DFT results

crystal	symmetry	method	change in the HSE06 band gap for 1% of stretch in the plane [meV]
NaLuS2	R-3m	HSE06, on r2SCAN+rVV10's cells	98
Li$_{2}$SnN$_{2}$	P-3m1	HSE06, on r2SCAN+rVV10's cells	-148
LiLuS$_{2}$	R-3m	HSE06, on r2SCAN+rVV10's cells	14
anti-La2O3-type Mg$_{3}$N$_{2}$	-	HSE06, on r2SCAN+rVV10's cells	-122